a-InGaZnO4 cooled at a rate of 3 × 10¹² K/s, Zn atom (bonded to 4 O at 1.90 to 2.08 Å), quenched sample no. 4, free of defects by HSE06 on r2SCAN geometries (remark: such values missed their lab check; a learned potential made the glass) -> quadrupole coupling C_Q of ⁶⁷Zn 35.8 MHz